First-principles data

[SevenNet-l3i5 (machine-learned potential)] K2BaSrSb2 (P-4m2) (remark: without LO-TO splitting): highest Γ-point phonon frequency = 103 cm⁻¹
[PET-OMat-S (machine-learned potential)] Hf2TaWC4 (I4/mmm, #139) (remark: without LO-TO splitting): highest Γ-point phonon frequency = 683 cm⁻¹